First-principles data

A15 V$_{3}$Au, at the lattice parameters of V$_{3}$Ga / HSE06 / calculated bandgap energy: 0.00 eV; vs experiment: unstrained V3Au (A15, Pm-3n): band gap = 0 eV (a metal, no gap)